## WReS3Se (P3m1)
r2SCAN+D3(BJ) results
density: 8.255 g/cm³
mean distance to the nearest neighbour: 2.416 Å
lattice constant a: 3.168 Å
lattice constant c: 12.62 Å
mean distance from the W site to its 6 nearest neighbours: 2.406 Å

## Zr₂NiSb (Amm2, #38)
r2SCAN results
density: 7.614 g/cm³
mean distance to the nearest neighbour: 2.644 Å
lattice constant a: 3.885 Å
lattice constant b: 3.864 Å
lattice constant c: 10.54 Å
mean distance from the Zr site to its first shell of neighbours: 2.873 Å